Calculated properties

Formula & Symmetry & Case & Functional & Remark & Result \\
\hline
clean (100) surface of germanium with p(2×2) ordering of buckled dimers & - & Ga atom (bonded to 3 C, and to Ge of the surface) of intact adsorbed GaEt3, adsorbed at a surface density of 0.78 × 10¹⁴ per cm² & HSE06 ΔSCF on r2SCAN+rVV10 geometries & not checked against measurements; at best metastable, as a reacted form is lower & Ga 2p3/2 core-level shift (CLS) vs. gas-phase TEGa Ga bonded to 3 C -2.36 eV \\
Sn-doped 2H-WS$_2$ (P63/mmc) with 4.17% of W sites substituted (7.7×10²⁰ cm⁻³) & - & layered bulk, periodic neutral impurities, cell held at the host r2SCAN+rVV10 lattice, point group -6m2 at the dopant & r2SCAN+rVV10 & not checked against measurements & interatomic distance from Sn averaged over its first nearest neighbors (1NN) 2.534 Å; displacement Δr of Sn relative to the host lattice site 0.00 Å; mean bond distance between the atom to be replaced and its first neighbours in the perfect host crystal 2.409 Å \\
hexagonal La2O3 & P-3m1 & Ti on La's site, net spin 1 μB at charge 0 and 0 μB at charge -1, in a metastable form at charge 0 & DFT-HSE06 & the spin is unsure; a lower electronic state was found; one vibration describes it poorly; such values missed their lab check & Huang–Rhys factor in charge state 0, starting from the geometry of charge state -1 41; effective vibrational energy ħΩ of the charge 0 state along the 0/-1 configuration coordinate 23 meV; Huang–Rhys factor in charge state -1, starting from the geometry of charge state 0 75; effective vibrational energy ħΩ of the charge -1 state along the 0/-1 configuration coordinate 16 meV \\
the product complex of the gas-phase ligand exchange TaH2Cl3 + AlH3 → TaH3Cl2 + AlH2Cl & - & singlet & r2SCAN-D4//ωB97X-D3(BJ) & not checked against measurements & H(298 K) − ΣH(free reactants, 298 K) -163.6 kJ/mol \\
zinc-blende gallium antimonide & F$\bar{4}$3m, cubic & $\mathrm{Ni_{Ga}}$, net magnetization 2 μB (q = -1), 1 μB (q = -2) & HISS & this method missed its lab check & (-2/-1) defect level above the top of the valence band 0.65 eV; (-2/-1) defect level below the bottom of the conduction band 0.43 eV \\
amorphous In-Ga oxide (In:Ga = 1:5) & - & O atom (bonded to 1 In and 2 Ga; 3.03 Å from the defect) at an O vacancy (charge 0; the missing O was bonded to 1 In and 2 Ga; nearest metals Ga at 1.5 Å, Ga at 1.7 Å, In at 2.2 Å, Ga at 3.5 Å and Ga at 3.6 Å) & DFT-r2SCAN & such values missed their lab check; a learned potential made the glass & C_Q(¹⁷O) 4.47 MHz; η (EFG) 0.60 \\
Ru(10$\bar{1}$0) whose terrace holds 9.8 O atoms per nm² & - & etch step *RuO + *O → RuO2(g) (the Ru is an adatom, and takes O from the terrace), surface unit cell of 0.92 nm² & r2SCAN+rVV10 & not checked against measurements; another form of the site takes a further ligand with no barrier; r2SCAN+rVV10's magnetism here may be an artefact & ΔE to the adsorbed final state, prior to desorption 0.01 eV; ΔE$_r$ to the lowest-energy adsorbed product found -1.44 eV \\
the reaction Si2H6* + Br* → SiH3SiH2* + HBr* on Si-terminated Mo3Si(110) precovered with 7.4 Br per nm² & - & 1.35 nm² cell & r2SCAN+rVV10//rev-vdW-DF2 & not checked against measurements; the layer rearranges into a higher form than its reference, and a lower one may exist; an adsorbed state may be short-lived & energy of reaction with all species adsorbed separately 0.30 eV \\
gaseous PFBr2 & - & name: dibromofluorophosphine & binary-encounter-Bethe (BEB) theory on G0W0 levels//ωB97X-D3(BJ) & not checked against measurements & total electron-impact ionization cross section at 100 eV 11.8 Å²; total electron-impact ionization cross section at 200 eV 9.16 Å²; total electron-impact ionization cross section at 500 eV 5.29 Å²; total electron-impact ionization cross section at 1000 eV 3.19 Å² \\
gaseous S(OtBu)2 & - & name: bis(tert-butoxo)sulfur & binary-encounter-Bethe (BEB) theory on G0W0 levels//ωB97X-D3(BJ) & not checked against measurements & electron energy at which the ionization cross section peaks 75 eV \\
amorphous Ga-Zn oxide (Ga:Zn = 5:1) & - & O atom (bonded to 2 Ga and 2 Zn; 3.90 Å from the defect) at an O vacancy (charge 0; the missing O was bonded to 3 Ga; nearest metals Ga at 1.3 Å, Ga at 1.4 Å, Ga at 3.0 Å, Ga at 3.2 Å and Ga at 3.5 Å) & HSE06 on r2SCAN geometries & such values missed their lab check; a learned potential made the glass; includes a lasting rearrangement of the glass & C_Q(¹⁷O) 4.57 MHz \\
bare InN(0001)-2×2 surface with In adatoms & - & reaction HCl(g) → Cl* + H* (dissociative adsorption; Cl goes to the In adatom and H to the In rest atom) at an adatom and the nearest rest atom (bare In and bare In), surface cell area 1.30 nm² & rev-vdW-DF2//r2SCAN+rVV10 & r2SCAN+rVV10 missed its lab check on barriers; a barrierless path may exist; the path was followed in a higher electronic state; the surface has already gained unpaired spins & E$_a$ from the adsorbed state 0.12 eV \\
amorphous multicomponent oxide with In, Ga and Zn cations in a mole ratio of 5:1:6 & - & O atom (neighbours Ga at 1.89 Å (which has 4 O), Zn at 1.96 Å (4 O), In at 2.24 Å (5 O), Zn at 2.27 Å (5 O)), quenched, defect-free, sample ID 6 & HSE06 ΔSCF on r2SCAN geometries & not checked against measurements; a learned potential made the glass & O 1s chemical shift in binding energy, referenced to the average of all O sites in the defect-free film 0.41 eV \\
amorphous multicomponent oxide with In, Ga and Zn cations in a mole ratio of 2:3:1 & - & O atom (bonded to 1 In and 2 Ga; 2.94 Å from the defect) at an O vacancy holding one H (charge -1; as H on metal; the missing O was bonded to 3 In; nearest metals In at 1.8 Å, In at 2.3 Å, In at 2.5 Å, Zn at 2.9 Å and Ga at 3.0 Å) & HSE06 on r2SCAN geometries & such values missed their lab check; a learned potential made the glass; metals trap two of the electrons, and in HSE06 such forms are almost never as stable as charge +1 & C_Q(¹⁷O) 6.19 MHz \\
layered hexagonal (held flat) GaN with As on 2.08% of the anion sites & - & fully relaxed Ga$_{48}$N$_{47}$As supercell & r2SCAN+rVV10 & - & effective coordination number (ECN) of Ga 3.4; average bond length l$_{av}$ of Ga 1.930 Å; effective coordination number (ECN) of N 3.4; average bond length l$_{av}$ of N 1.930 Å; effective coordination number (ECN) of As 4.2; average bond length l$_{av}$ of As 2.292 Å \\
Al(111) (clean) & - & band of the symmetric Al-Mo stretch of Mo bonded to four Al and four Cl (mixed with the motion of the slab's own bonds; Al-Cl stretch of Cl bonded to Al and Mo; one mode per cell) at the reacting site before the step MoCl4* → MoCl3* + Cl* (earlier: MoCl5 dissociates at its bond to Cl), 1.1 nm² supercell & r2SCAN+rVV10 & such values missed their lab check in r2SCAN+rVV10 & vibrational frequency in the harmonic approximation 337 cm-1 \\